Simulation summary

compound  system  functional  cell length a [angstrom]  vertical height h between the lowest and highest atoms [angstrom]
Si4H  sheet  DFT-PBEsol  3.841  13.16